Calculated properties

The (110) facet of Cr$_{2}$FeSe$_{4}$ [C2/m] (6.8 Å thick) was studied in PBEsol, where its spin polarisation near the Fermi level equals 16.26 % and its largest spin moment on one atom equals 2.869 μB.